Computed values

compound & space group & theory & mean Bader charge (Ag) [e] & mean Bader charge (In) [e] & mean Bader charge (Cl) [e] \\
\hline
Ag6InCl12 & R-3 & r2SCAN+rVV10 & 0.76 & 1.75 & -0.52 \\